Calculated properties

| Formula | Symmetry | Theory | Remark | Formation enthalpy [eV/atom] |
|---|---|---|---|---|
| Mg4ZnHg3F8 | R-3m | HSE06 | doubtful: it includes the strain energy of another functional's geometry | -2.6 |